Formula; Space group; Case; Method; Remark; Result
Mo4Pt; R-3m, #166; -; PET-MAD-S 1.6 (machine-learned potential); -; lowest optical phonon at the zone centre (negative if imaginary) 111.7 cm⁻¹
ordered Mg0.75Zn0.25O; Pm-3m, #221; at 10 GPa; GGA-PBEsol; -; "lowest optical phonon at the zone centre (negative if imaginary) 190.9 cm⁻¹; mean lattice thermal conductivity at 300 K 37.03 W/(m K); mean lattice thermal conductivity at 300 K with a single isotope of each element 39.40 W/(m K)"
OsSi4P4; P1, #1; +3% uniaxial strain along [010]; GGA-PBEsol; -; "lowest optical phonon at the zone centre (negative if imaginary) 173.3 cm⁻¹; mean electronic relative permittivity 15.28; long-wavelength refractive index (mean over directions) 3.909"
TiAu2Zn; P4/mmm, #123; -; GGA-PBEsol; -; "lowest optical phonon at the zone centre (negative if imaginary) 71.95 cm⁻¹; resistivity from phonons at 300 K (in the basal plane) 16.24 μΩ cm; resistivity from phonons at 300 K (along c) 20.92 μΩ cm; electron-phonon coupling constant λ 0.532; electrons' mean free path at 300 K 5.519 nm"
Ga3AlPAs3; Pmm2; -; r2SCAN+D4; -; "lowest optical phonon at the zone centre (negative if imaginary) 76.77 cm⁻¹; mean electronic relative permittivity 9.996; long-wavelength refractive index (mean over directions) 3.162"
Cu7Co; Fm-3m, #225; -; HSE; not the ground state; lowest optical phonon at the zone centre (negative if imaginary) 107.4 cm⁻¹
Na2SnTeO6; R3; -; GGA-PBEsol; -; "lowest optical phonon at the zone centre (negative if imaginary) 138.2 cm⁻¹; mean electronic relative permittivity 3.349; long-wavelength refractive index (mean over directions) 1.830; birefringence (extraordinary less ordinary index) -0.228"
Ni2Fe3; Immm, #71; -; GGA-PBEsol; -; lowest optical phonon at the zone centre (negative if imaginary) 119.0 cm⁻¹
ZnV2N4; Fd-3m; -; GGA-PBEsol; -; lowest optical phonon at the zone centre (negative if imaginary) -366.0 cm⁻¹
SrLiBi; P-6m2; -; PET-OMat-S (machine-learned potential); -; lowest optical phonon at the zone centre (negative if imaginary) 68.96 cm⁻¹
PtS; P42/mmc, #131; +2.25% shear strain between [110] and [001]; PET-MAD-S 1.6 (machine-learned potential); -; lowest optical phonon at the zone centre (negative if imaginary) 106.9 cm⁻¹
Ti2Mo2S5Se3; P3m1, #156; -; r2SCAN+D3(BJ); -; lowest optical phonon at the zone centre (negative if imaginary) 16.96 cm⁻¹